DFT results

r²SCAN gives CaAl4As4S in P3m1 a calculated density of 3.45 g/cm3, a decomposition energy ΔEd (compound minus competing phases) of 50 meV atom⁻¹ and an E_coh per atom of 4.03 eV per atom.
r²SCAN predicts that BeNi3O4 (11-20) in R3m has a surface formation energy of 1.54 J/m².
a learned potential, on a structure that the potential relaxed and DFT didn't gives AlB3C5 in R3m an equilibrium volume V0 from ML force field relaxation only (no DFT relaxation) of 10.22 Å3/atom, an E_f (MLIP energy and geometry, not DFT-relaxed) of 0.003 eV per atom and a MLIP energy above competing phases (MLIP-relaxed structure, no DFT relaxation) of 119 meV atom⁻¹.
r2SCAN+rVV10 gives the (11-20) surface of potassium tetraselenoantimonate (K3SbSe4) in R3c a surface formation energy of 0.32 J/m².